DFT results

crystal	system	method	remark	result
non-crystalline SiO$_{2}$ with 1 mol of OH per 6 mol of Si (simulation cell Si$_{36}$O$_{75}$H$_{6}$)	reaction Si-OH + HBr → Si-Br + H2O of one molecule with one Si-OH bond, single typical site, bond length 1.61 Å, target Si coordination: 4 O, leaving O coordination: 1 H and 1 Si, angle to the bond at O: 120°	r²SCAN+rVV10	the glass is a bond-switching model; rough, as the saddle's unstable mode wasn't resolved; leaves out any barrier to the bond's final parting	zero-point correction to the transition-state energy (relative to the free gas and the empty glass) 0.09 eV
Zn$_{2}$SiO$_{4}$ with an amorphous structure	reaction Si-O + H2 → Si-H + H-O of one molecule with one Si-O bond, single site chosen for a low-energy product: bond length 1.65 Å, Si under attack bound to 4 O, departing O bound to 1 Si and 2 Zn with angles of 91° and 111° to that bond	r²SCAN+rVV10	a learned potential made the glass; other bonds change too; reducing the cations instead may be far more favourable	zero-point correction to the transition-state energy (relative to the free gas and the empty glass) 0.12 eV; zero-point correction to the reaction energy (from the free gas and the empty glass) 0.28 eV